Computed values

When the aqueous conversion of [VO(C2H4NO2)(H2O)3]⁺ (distorted octahedral, doublet, ligand bound by 1 amine N and 1 carboxyl O) to [VO(C2H5NO2)(OH)(H2O)3]⁺ (octahedral, doublet, ligand bound by 1 carboxyl O, protonated at amine N) (balanced by liquid water; ligand, in any protonation state: glycinate) is calculated with PBE0-D3(BJ)/SMD//B3LYP-D4 with no outer waters (remark: not checked against measurements), the standard ΔG at 25 °C is 21.8 kJ/mol.